Computed values

1. terbium copper telluride TbCu₃Te₃ (R3̄): HSE06 hybrid DFT (remark: 4f moments left out) net spin moment 0.00 μ_B/atom
2. Al₂SiTe (I4̄2d): HSEsol net spin moment 0.00 μ_B/atom
3. rhombohedral LaAlO₃ (R3̄c): r2SCAN0 net spin moment 0.00 μ_B/atom
4. CaZnTeS (P3m1): r2SCAN meta-GGA net spin moment 0.00 μ_B/atom
5. Zn₃SeS₂ (Cc): HSE06 hybrid DFT net spin moment 0.00 μ_B/atom
6. potassium cobalt oxide K₆Co₂O₅ (P4₂/mnm): r2SCAN+U net spin moment 0.00 μ_B/atom
7. magnesium aluminum oxide MgAl₂O₄ (R3m): r2SCAN meta-GGA net spin moment 0.00 μ_B/atom
8. strontium zinc oxide Sr₂Zn₃O₅ (Amm2): HSE06 hybrid DFT net spin moment 0.00 μ_B/atom
9. potassium lead oxide K₂PbO₃ (Cmc2₁): r2SCAN+rVV10 net spin moment 0.00 μ_B/atom
10. BiOF (Pbcm): r2SCAN meta-GGA net spin moment 0.00 μ_B/atom
11. calcium indium phosphide CaIn₂P₂ (P6₃/mmc): r2SCAN meta-GGA net spin moment 0.00 μ_B/atom
12. potassium cadmium antimonide KCdSb (P4/nmm): r2SCAN meta-GGA net spin moment 0.00 μ_B/atom